{"compound": "Ti4Ag7Au", "space_group": "I4mm", "method": "DFT-r2SCAN", "remark": "doubtful: the cell and its end members may not have kept one structure", "energy of mixing from TiAg2 and TiAu2 in the P4/nmm structure [meV/atom]": 14.28}